hydrogen interstitial (H_i) in low-density amorphous InGaZnO₄, density 4.75 g/cc, E_F at the CBM, referenced to ½H₂; DD-PBE0 (remark: a learned potential made the glass; the activation energy is too high, to judge by measurements); standard deviation across samples of the minimum formation energy plus long-range diffusion barrier, charge +1: 0.16 eV